{"compound": "boron nitride", "space_group": "F-43m", "system": "Zr atom occupying a B lattice site, q = +1, defect density 1×10²⁰ cm⁻³, without phonon-carrier scattering", "method": "PBEsol (partly with r2SCAN force constants) + T-matrix and Boltzmann transport", "remark": "the same calculation in r2SCAN missed its lab check on dopants that give free carriers; from a small supercell, whose images affect the defect strongly", "average phonon-defect scattering rate at 3 THz due to the mass difference only [ns⁻¹]": 1.3, "average phonon-defect scattering rate at 4 THz due to the mass difference only [ns⁻¹]": 6.0, "average phonon-defect scattering rate at 6 THz due to the mass difference only [ns⁻¹]": 130, "average phonon-defect scattering rate at 8 THz due to the mass difference only [ns⁻¹]": 520, "average phonon-defect scattering rate at 12 THz due to the mass difference only [ns⁻¹]": 78, "average phonon-defect scattering rate at 16 THz due to the mass difference only [ns⁻¹]": 63}
{"compound": "a-Ga2O3", "system": "O atom (bonded to 3 Ga; 3.24 Å from the defect) at interstitial H (charge +1; as a hydroxyl; nearest metals Ga at 2.4 Å, Ga at 2.4 Å, Ga at 2.7 Å, Ga at 2.7 Å and Ga at 2.7 Å)", "method": "HSE06 on r2SCAN geometries", "remark": "such values missed their lab check; a learned potential made the glass", "NQCC C_Q for ¹⁷O [MHz]": 4.86}
{"compound": "acac loss from adsorbed CoO(acac), giving CoO* + acac*, on Co(0001)", "system": "acac: acetylacetonate", "method": "harmonic transition-state theory on RPBE//rev-vdW-DF2", "remark": "the saddle has no imaginary mode on a rigid slab", "lg(k_fwd/s⁻¹) at 200 °C": -7.1, "lg(k_fwd/s⁻¹) at 300 °C": -3.9, "lg(k_fwd/s⁻¹) at 400 °C": -1.6, "log10 of the site-normalized backward rate constant in s⁻¹ at unit coverages, 300 °C": 8.4}
{"compound": "thermal ALD of TiAl on Al-terminated γ-TiAl(110) from TiF4, then Al(C2H5)3", "system": "doses: 10 Pa for 2 s then 100 Pa for 10 s, with 5 s purges", "method": "a mean-field microkinetic model on RPBE//rev-vdW-DF2 (worse than guessing on published processes)", "remark": "this model missed its lab check; saturation is unsure, as dense layers rebuild the surface; etching, with solid C favoured; that may be false, as this functional puts deposition too far uphill; the amount may depend on the film's assumed reach; the co-reactant alone keeps depositing its own metal; etching may be this functional's error", "net growth per cycle (GPC) of Al at 400 °C [atoms/nm²]": -7.5, "net growth per cycle (GPC) of Ti at 400 °C [atoms/nm²]": -7.5}
{"compound": "hydroxylated (101) surface of α-cristobalite SiO2, 4.9 OH nm⁻², all single silanols", "system": "reaction O-H* + Mn(EtCp)2 → O-Mn(EtCp)* + EtCpH (first ligand exchange), A = 1.63 nm² per surface cell", "method": "r2SCAN+rVV10", "remark": "the gas's spin state is unsure", "ΔE_ZPE of the TS with respect to the separated reactants [eV]": -0.12, "ZPE(adsorbed state before reaction) − ZPE(separated reactants) [eV]": 0.06, "zero-point energy correction to the reaction energy from the separated reactants to the separated products [eV]": -0.01}
{"compound": "O interstitial in 1:1:4 (In:Ga:Zn) amorphous In-Ga-Zn oxide", "system": "at a site where it rests at charge 0 as a peroxide ion, with O bonded to Zn at 2.00 Å, In at 2.23 Å, and O bonded to Zn at 1.97 Å, Zn at 1.98 Å, Fermi level at the conduction band minimum, against ½O2", "method": "HSE06 (relaxed in HSE06)", "remark": "a learned potential made the glass; not checked against measurements, and a related check on crystals missed; one site in one model; includes a lasting rearrangement of the glass", "E_f (q = -2) [eV]": -1.30}
{"compound": "a free-standing (111) film of 5 cation layers cut from non-polar orthorhombic (Pbcn) HfO2", "system": "indexed on a 4.9 × 5.7 × 5.2 Å cell, at +3% biaxial strain, bare", "method": "one-shot HSE06 on r2SCAN+rVV10 orbitals and geometries", "remark": "not checked against measurements", "surface formation energy (mean of both faces, relative to the equally strained crystal) [J m⁻²]": 1.33, "excess energy over the strain-free bulk monoclinic polymorph (P21/c) [meV per cation]": 553.9, "energy of the equally strained parent crystal relative to the unstrained bulk monoclinic (P21/c) phase [meV per cation]": 130.5}
{"compound": "rutile-based superlattice of TiO2 and SiO2 layered parallel to the (100) plane", "system": "P2/m, 3:1 cation planes per period, zero-stress geometry, ideal rutile frame, monodomain, fixed strain, 0 K", "method": "LDA", "remark": "the same calculation in r2SCAN+rVV10 missed its lab check; undoped rutile TiO2 comes out much too soft", "minimum eigenvalue of the total (electronic + ionic) dielectric tensor": 32.2, "second-largest principal static dielectric constant": 58.3, "largest principal static dielectric constant": 148}
{"compound": "adlayer of chd on Ru/Si-terminated CsCl-type RuSi(110)", "system": "0.97 nm² cell, chd: 1,3-cyclohexadiene", "method": "r2SCAN+rVV10//rev-vdW-DF2", "remark": "not checked against measurements", "mean energy of adsorption per adsorbed species at 1.0 nm⁻² (more negative = stronger binding, zero = unbound) [eV]": -1.67, "mean energy of adsorption per adsorbed species at 2.1 nm⁻² (more negative = stronger binding, zero = unbound) [eV]": -1.51, "mean energy of adsorption per adsorbed species at 3.1 nm⁻² (more negative = stronger binding, zero = unbound) [eV]": -0.97}
{"compound": "single Ru adatom on the Cu(100) surface whose outermost layer is one-quarter Ni", "method": "RPBE", "remark": "the same calculation in r2SCAN+rVV10 missed its lab check on metal adatoms; the added element's arrangement is assumed", "adsorption energy relative to the free atom (negative = bound) [eV]": -3.569}
{"compound": "gas-phase reaction [Sc(tBu)3]2 → 2 Sc(tBu)3", "method": "a collision-limit estimate on PBE0-D3(BJ)", "remark": "not checked against measurements; the functionals disagree widely; a species has a lower, rearranged form", "upper bound on log10(k∞/s⁻¹) at 200 °C": 10.3, "upper bound on log10(k∞/s⁻¹) at 300 °C": 12.3}
{"compound": "gas-phase dissociation HNsBu2⁺ → CH3CH2CH(CH3)NHC(CH3)CH2CH3 + H⁺", "system": "parent molecule: di-sec-butylamine", "method": "ωB97M-V//ωB97X-D3(BJ)", "remark": "not checked against measurements", "dissociation energy at 0 K [eV]": 9.64}
{"compound": "IGZO", "space_group": "P2/m", "system": "complex formed by a Zn-on-Ga antisite and a Zn-on-Ga antisite, Ga and Zn ordered in rows, charge -1, spin 1/2, about Cs symmetry, nucleus: Zn with 4 O at 1.96 to 2.04 Å, part of the defect, 2.04 Å from the atom with the most spin, mean of 2 alike", "method": "r2SCAN on HSE06 geometries", "zinc-67 nuclear quadrupole coupling constant (NQCC) [MHz]": 11.8, "N↑ − N↓ in the atom's Voronoi cell [electrons]": 0.002}
{"compound": "hydroxylated monoclinic ZrO2(-111), with 4.5 bridging OH per nm², carrying the product of O-H* + RuCp2 → O-Ru(C5H5)* + CpH", "system": "reaction Ru(C5H5)* + H2 → RuH(C5H5)* + H* (with that H on an atom that held the fragment), supercell area 1.33 nm², p_gas = 10 Pa", "method": "transition-state theory on r2SCAN+rVV10", "remark": "not checked against measurements; a lower path may exist; the precursor's own reaction is doubtful; the product can fall back, so it assumes a further step that takes 1 s", "log10 of the net turnover frequency in s⁻¹ at 150 °C, neglecting competing reactions": -7.4, "log10 of the net turnover frequency in s⁻¹ at 250 °C, neglecting competing reactions": -6.6, "log10 of the net turnover frequency in s⁻¹ at 350 °C, neglecting competing reactions": -7.2, "log10 of the net turnover frequency in s⁻¹ at 450 °C, neglecting competing reactions": -7.6}
{"compound": "rutile TiO2 supercell of 8 formula units containing 1 titanium vacancy and 2 W substituting for Ti", "system": "lowest-energy configuration found, relaxed to zero stress, space group C2/m", "method": "LDA", "remark": "not checked against measurements", "calculated electronic band gap [eV]": 1.95}
{"compound": "Heusler Cu2TiIn", "space_group": "Fm-3m", "system": "r2SCAN structure", "method": "r²SCAN", "⟨vF⟩ [×10⁵ m/s]": 5.05}
{"compound": "amorphous In-Ga-Zn oxide (In:Ga:Zn = 4:2:3)", "system": "O atom (bonded to 3 In and 1 Zn at 2.08 to 2.35 Å), defect-free, quenched sample 2", "method": "LAK on r2SCAN geometries", "remark": "such values missed their lab check; a learned potential made the glass", "NQCC C_Q for ¹⁷O [MHz]": 3.78}
{"compound": "surface reaction Si2Cl6* → SiCl2SiCl3* + Cl* on the Si-terminated PtSi(011) surface (axes b < a < c)", "method": "harmonic transition-state theory on r2SCAN+rVV10//rev-vdW-DF2", "remark": "the same calculation in rev-vdW-DF2 missed its lab check on barriers", "lg(k_fwd/s⁻¹) at 200 °C": 8.3, "lg(k_fwd/s⁻¹) at 300 °C": 9.0, "lg(k_fwd/s⁻¹) at 400 °C": 9.5, "log10 of the site-normalized backward rate constant in s⁻¹ at unit coverages, 300 °C": -6.8, "log10 of the probability of reaction per surface impingement from the gas at 300 °C": -3.3}
{"compound": "rearranged form of amorphous Si3N4 with F and NH", "system": "recoil ejection of SiF from the surface, kick along the outward normal to the group SiF as a whole, which has 3 Si-N bonds to the surface and whose Si lies 1.49 Å below the highest atom, 1.16 nm² cell at 0 K, one trajectory after a recoil of 16.52 eV", "method": "r2SCAN molecular dynamics", "remark": "a learned potential made the glass", "ΔE_pot at 6.61 fs [eV]": 2.29, "ΔE_pot at 13.58 fs [eV]": 6.07, "ΔE_pot at 22.93 fs [eV]": 9.49, "ΔE_pot at 33.41 fs [eV]": 10.89, "ΔE_pot at 46.91 fs [eV]": 11.20, "ΔE_pot at 63.41 fs [eV]": 11.71}
{"compound": "MoSi2(s) formation via MoCl5(g) + 13/8 Si2H6(g) → MoSi2(s) + 5/4 SiCl4(g) + 39/8 H2(g)", "method": "rev-vdW-DF2", "remark": "this method missed its lab check, putting depositions too far uphill", "reaction energy (electronic) [eV]": -5.27, "free energy of reaction, ΔGr, at 200 °C and a partial pressure of 1 bar for each gas [eV]": -6.85, "free energy of reaction, ΔGr, at 300 °C and a partial pressure of 1 bar for each gas [eV]": -7.14, "free energy of reaction, ΔGr, at 400 °C and a partial pressure of 1 bar for each gas [eV]": -7.44}
{"compound": "regular Si-O bond near the interface of SiO2 on Si0.5Ge0.5(001) strained to Si", "system": "0.6 Å into the Si0.5Ge0.5 from interface 1, total charge 0, reaction: Si-O + H2 → Si-H + H-O", "method": "HISS", "remark": "one path at one site in one model; not checked against measurements", "reverse energy barrier [eV]": 0.86}
{"compound": "zinc-blende boron phosphide", "system": "RTA, 300 K", "method": "r2SCAN + Boltzmann transport (3- and 4-phonon and isotope scattering)", "phonon frequency f_10 at 10% of the accumulated κph [THz]": 1.5, "phonon frequency f_50 at 50% of the accumulated κph [THz]": 5.5, "phonon frequency f_90 at 90% of the accumulated κph [THz]": 10}
{"compound": "diamond-cubic Ge", "space_group": "Fd-3m", "system": "Pt on Ge's site, net spin 0 μB at charge 0 and 1 μB at charge -1", "method": "r²SCAN", "remark": "the spin is unsure; such values missed their lab check", "lattice relaxation energy in charge state 0, starting from the relaxed structure of charge state -1 [eV]": 0.05, "SHR in charge state 0, from the geometry of charge state -1": 6.0, "1D effective phonon energy ħΩ, charge 0, 0/-1 CCD [meV]": 8, "lattice relaxation energy in charge state -1, starting from the relaxed structure of charge state 0 [eV]": 0.04, "SHR in charge state -1, from the geometry of charge state 0": 6.4, "1D effective phonon energy ħΩ, charge -1, 0/-1 CCD [meV]": 6}
{"compound": "SiH3 adsorbed on Mo(110) precovered with 10.7 Si per nm²", "system": "1.12 nm² cell", "method": "r2SCAN+rVV10//rev-vdW-DF2", "remark": "the same calculation in rev-vdW-DF2 missed its lab check on clean surfaces", "energy of formation from SiH4(g) and H2(g) [eV]": -0.90, "coverage-induced change in adsorption energy from the clean surface (positive if weaker) [eV]": 1.46}